Simulation summary

Calculations on the reaction [C4H9S]* + NiCp2 → C5H5* + [C4H9S]Ni(C5H5) (NiCp2 = bis(cyclopentadienyl)nickel) at a full inhibitor layer of butanethiol (bound by BuSH → C4H9S* + ½ H2; 5.6 per nm²), less one molecule per cell, on TiN (100), bare (1.78 nm² of surface per supercell) with optB88-vdW//r²SCAN+rVV10 (remark: not checked against measurements; from a constrained structure, not a true saddle; the reference layer relaxed to a lower form) yield a transition-state energy (relative to the separated reactants) of 3.55 eV and an activation barrier (from the adsorbed state) of 4.21 eV. Calculations on the reaction WF6 → WF5* + F* at a full inhibitor layer of aniline (bound by aniline → C6H6N* + ½ H2; 2.7 per nm²), less one molecule per cell, on bare W(110) surface (1.48 nm² surface unit cell, gas-phase pressure of 10 Pa) with transition-state theory on r²SCAN+rVV10 (remark: not checked against measurements; the product can fall back, so it assumes a further step that takes 1 s; with estimated vibrations) yield a log10 of the net rate per site in s⁻¹, ignoring competing reactions (250 °C) of 1.0, a log10 of the net rate per site in s⁻¹, ignoring competing reactions (400 °C) of 1.0 and a log10 of the net rate per site in s⁻¹, ignoring competing reactions (550 °C) of 1.0. Calculations on bis(ethylbenzene)molybdenum adsorbed on chlorinated monoclinic HfO₂(1̄11) surface with 2.3 terminal and 6.9 bridging Cl atoms per nm² (1.31 nm² of surface per supercell) with transition-state theory on optB88-vdW//r²SCAN+rVV10 (remark: not checked against measurements; an electron probably moves on adsorption; includes the strain of a crowded layer) yield a Arrhenius activation energy of molecular desorption (250 °C) of 1.10 eV, a log10 of the rate constant of molecular desorption in s⁻¹ (150 °C) of 4.9, a log10 of the rate constant of molecular desorption in s⁻¹ (250 °C) of 7.4, a log10 of the rate constant of molecular desorption in s⁻¹ (350 °C) of 9.1 and a log10 of the rate constant of molecular desorption in s⁻¹ (450 °C) of 10.3. With transition-state theory on rev-vdW-DF2//r²SCAN+rVV10, we obtain for the reaction O-H* + Ru(EtCp)2 → O-Ru(EtCp)* + EtCpH (Ru(EtCp)2 = bis(ethylcyclopentadienyl)ruthenium) at a full inhibitor layer of 3-hexyne (bound by hexyne + H* → C6H11*; 2.8 per nm²), less one molecule per cell, on Co native oxide surface model: wurtzite CoO(0001), 5.7 OH/nm², all bridging (1.40 nm² surface unit cell, gas-phase pressure of 10 Pa) (remark: not checked against measurements; this method nearly closes the oxide's gap; with estimated vibrations) a log10 of the rate constant of the reaction from the adsorbed state in s⁻¹ (250 °C) of -12.0. Calculations on bis(ethylcyclopentadienyl)ruthenium adsorbed on a full inhibitor layer of butyltrihydroxysilane (bound by Si(nBu)(OH)3 → SiC4H11O3* + ½ H2; 5.1 per nm²), less one molecule per cell, on bare Ru(0001) surface (1.57 nm² of surface per supercell) with optB88-vdW//r²SCAN+rVV10 (remark: not checked against measurements; the reference layer relaxed to a lower form) yield a molecular adsorption energy (negative if bound) of -0.79 eV. Calculations on the reaction AlHMe2 → AlC2H6* + H* (AlHMe2 = hydridodimethylaluminium) on amorphous SiO₂ with 4.1 OH per 100 Å² of surface (1.45 nm² surface unit cell, gas-phase pressure of 10 Pa) with transition-state theory on rev-vdW-DF2//r²SCAN+rVV10 (remark: this method missed its lab check on sticking probabilities; one patch of a glass that a learned potential made; the slab has a lower form; with estimated vibrations) yield a log10 of the rate constant of the reaction from the adsorbed state in s⁻¹ (250 °C) of 1.7. With ωB97M-V//r²SCAN+rVV10, we obtain for Mo(CO)6 adsorbed on a full inhibitor layer of octylphosphonic acid (bound by OctPO3H2 → OctPO3H2*; 4.5 per nm²) on amorphous Al2O3 with 7.2 OH per nm² (1.11 nm² cell) (remark: not checked against measurements; one patch of a glass that a learned potential made; the reference layer relaxed to a lower form; the slab has a lower form) a molecular adsorption energy (negative if bound) of -0.57 eV. With transition-state theory on ωB97M-V//r²SCAN+rVV10, we obtain for the reaction Mo(CO)6 → MoC6O6(NH2)* (in which the surface's Si-N bond parts, with what it took from the surface in brackets) at a full inhibitor layer of octylphosphonic acid (bound by OctPO3H2 + NH2* → PC8H18O3* + NH3; 4.3 per nm²), less one molecule per cell, on NH₂/NH-terminated amorphous Si₃N₄ (4.3 NH₂/nm², 4.3 NH/nm²) (1.16 nm² surface unit cell, gas-phase pressure of 10 Pa) (remark: not checked against measurements; from a constrained structure, not a true saddle; its edge-sharing tetrahedra may be unusually reactive; one patch of a glass that a learned potential made; the reference layer relaxed to a lower form; the slab has a lower form; with estimated vibrations) a log10 of the rate constant of the reaction from the adsorbed state in s⁻¹ (250 °C) of -31.5. With transition-state theory on optB88-vdW//r²SCAN+rVV10, we obtain for the reaction HfCl4 → HfCl3* + Cl* at a full inhibitor layer of (dimethylamino)trimethylsilane (bound by SiMe3(NMe2) → SiC5H14N* + ½ H2; 1.9 per nm²) on bare Cu(110) (1.08 nm² cell, gas at 10 Pa) (remark: not checked against measurements; a product has no bond to the surface, and might desorb; from a constrained structure, not a true saddle; the inhibitors move aside, over an unknown barrier; the product can fall back, so it assumes a further step that takes 1 s; with estimated vibrations) a log10 of the net rate per site in s⁻¹, ignoring competing reactions (150 °C) of -1.8, a log10 of the net rate per site in s⁻¹, ignoring competing reactions (250 °C) of -3.8 and a log10 of the net rate per site in s⁻¹, ignoring competing reactions (350 °C) of -5.2. Calculations on the reaction C6H11O* + H2O → C6H12O + OH* at a full inhibitor layer of 3-hexyne (bound by hexyne + H* → C6H11*; 2.7 per nm²) on a-MoO₃ with 4.1 OH/nm² (Mo native oxide model) (1.46 nm² of surface per supercell) with HSE06-D3(BJ)//r²SCAN+rVV10 (remark: r2SCAN+rVV10 missed its lab check on layers' densities and losses; a higher saddle may lie on the way; one patch of a glass that a learned potential made; the reference surface relaxed to a lower form) yield a transition-state energy (relative to the separated reactants) of 1.05 eV. Calculations on the reaction Ru(tmm)(CO)3 → RuC7H6O3* (in which the surface's O-H bond parts; Ru(tmm)(CO)3 = tricarbonyl(trimethylenemethane)ruthenium) at a full inhibitor layer of butanethiol (bound by BuSH + OH* → C4H9S* + H2O; 5.8 per nm²) on hydroxylated (0001) surface of hexagonal La₂O₃ with 10.0 OH groups per nm² (1.20 nm² surface unit cell, gas-phase pressure of 10 Pa) with transition-state theory on ωB97M-V//r²SCAN+rVV10 (remark: not checked against measurements; from a constrained structure, not a true saddle; the final products' energy is unknown; the slab has a lower form; the surface has many forms, and lower ones may exist; with estimated vibrations) yield a log10 of the net rate per site in s⁻¹, ignoring competing reactions (150 °C) of -65.3, a log10 of the net rate per site in s⁻¹, ignoring competing reactions (250 °C) of -53.1 and a log10 of the net rate per site in s⁻¹, ignoring competing reactions (350 °C) of -44.8. Calculations on H2 adsorbed on Si(100)-(2×1), with one H on each dimer atom, carrying the product of Ru(chd)(CO)3 → Ru(chd)(CO)2* + CO (1.18 nm² cell) with transition-state theory on ωB97M-V//r²SCAN+rVV10 (remark: not checked against measurements) yield a log10 of the rate constant of molecular desorption in s⁻¹ (150 °C) of 12.5, a log10 of the rate constant of molecular desorption in s⁻¹ (250 °C) of 12.5, a log10 of the rate constant of molecular desorption in s⁻¹ (350 °C) of 12.5 and a log10 of the rate constant of molecular desorption in s⁻¹ (450 °C) of 12.4. With r²SCAN+rVV10, we obtain for the reaction C5H14NSi* → CH2* + C4H12NSi* at a full inhibitor layer of (dimethylamino)trimethylsilane (bound by SiMe3(NMe2) → SiC5H14N* + ½ H2; 0.9 per nm²) on clean (010) surface of orthorhombic NiSi (Pnma, b < a and b < c) (1.13 nm² of surface per supercell) (remark: the slab has a lower form) a Si-C distance at the transition state (a bond that the reaction breaks) of 2.12 Å, a lower bound on the transition state's imaginary frequency of 304 cm-1 and a zero-point correction to the activation barrier of -0.07 eV. Calculations on the reaction O-[C3H9Si]* + Ru(EtCp)2 → O-Ru(EtCp)* + [C3H9Si]EtCp (Ru(EtCp)2 = bis(ethylcyclopentadienyl)ruthenium) at a full inhibitor layer of (dimethylamino)trimethylsilane (bound by SiMe3(NMe2) + H* → SiC3H9* + C2H7N; 3.3 per nm²), less one molecule per cell, on Si₀.₅Ge₀.₅(100) carrying OH on the Si and H on the Ge of each dimer, alternately on either side of the row (1.22 nm² of surface per supercell) with rev-vdW-DF2//r²SCAN+rVV10 (remark: not checked against measurements; from a constrained structure, not a true saddle; one random arrangement of the alloy) yield a transition-state energy (relative to the separated reactants) of 4.37 eV and an activation barrier (from the adsorbed state) of 5.21 eV. With transition-state theory on r²SCAN+rVV10, we obtain for H2 adsorbed on amorphous WO3 with 4.1 OH per nm² (a model of tungsten's native oxide), carrying the product of O-H* + Ru(EtCp)(dmpd) → O-Ru(EtCp)* + Hdmpd (1.46 nm² surface unit cell, gas-phase pressure of 10 Pa) (remark: not checked against measurements; one patch of a glass that a learned potential made; the precursor's own reaction is doubtful) a log10 of the equilibrium fractional coverage by the intact molecule, ignoring reactions (250 °C) of -6.6. With transition-state theory on rev-vdW-DF2//r²SCAN+rVV10, we obtain for the reaction Hf(NMe2)4 → Hf(NMe2)3* + NMe2* (Hf(NMe2)4 = tetrakis(dimethylamido)hafnium) at a full inhibitor layer of aniline (bound by aniline → C6H6N* + ½ H2; 3.9 per nm²) on bare TaN(100) (cubic, distorted) (1.54 nm² surface unit cell, gas-phase pressure of 10 Pa) (remark: not checked against measurements; a structure isn't fully relaxed; from a constrained structure, not a true saddle; its electronic state is in doubt; the final products' energy is unknown; the ideal slab's distortion is peculiar to this cell; with estimated vibrations) a log10 of the net rate per site in s⁻¹, ignoring competing reactions (150 °C) of -52.1, a log10 of the net rate per site in s⁻¹, ignoring competing reactions (250 °C) of -43.5 and a log10 of the net rate per site in s⁻¹, ignoring competing reactions (350 °C) of -37.6. Calculations on the reaction C4H9S* → C4H9* + S* at a full inhibitor layer of butanethiol (bound by BuSH → C4H9S* + H*; 3.6 per nm²) on clean CoSi₂(111) whose top three atomic planes are Si, Co and Si, in that order (1.10 nm² of surface per supercell) with r²SCAN+rVV10 yield a Bader charge of the reacting Co atom at the transition state of -1.14 e, a Bader charge of the reacting C atom at the transition state of -0.12 e and a Bader charge of the reacting S atom at the transition state of -0.87 e. With transition-state theory on HSE06-D3(BJ)//r²SCAN+rVV10, we obtain for the reaction Mo(MeCp)(CO)(NO)* + H2 → MoH(CO)(NO)* + MeCpH on AlN(0001), with NH2 on three in four of the top Al atoms and NH3 on the rest, carrying the product of Mo(MeCp)(CO)2(NO) → Mo(MeCp)(CO)(NO)* + CO (1.00 nm² surface unit cell, gas-phase pressure of 10 Pa) (remark: not checked against measurements; the adsorbed and transition states count from slightly different forms of the surface; the polar slab has an unscreened field; the reference surface relaxed to a lower form) a log10 of the rate constant of the reaction from the adsorbed state in s⁻¹ (250 °C) of -3.5. Calculations on MoO2Cl2 adsorbed on a full inhibitor layer of benzenethiol (bound by PhSH → C6H5S* + ½ H2; 2.0 per nm²) on bare Mo(110) surface (1.54 nm² surface unit cell, gas-phase pressure of 10 Pa) with transition-state theory on optB88-vdW//r²SCAN+rVV10 (remark: not checked against measurements; the inhibitors move aside, over an unknown barrier; with estimated vibrations) yield a log10 of the equilibrium fractional coverage by the intact molecule, ignoring reactions (400 °C) of -0.1.